DFT results

Formula  Case  Method  Maximum bond angle θ(Br-C-Cl) [deg]
gaseous CClBr3⁻  doublet, anion of: tribromochloromethane  ωB97X-D3(BJ)  111